Simulation summary

## KGeP (P3m1, #156)
DFT (LDA) results
calculated band gap: 0.64 eV

## Zr2Nb2CB3 (Cmmm)
DFT (r2SCAN) results
density of states within about 0.2 eV of the Fermi level: 0.239 states/eV per atom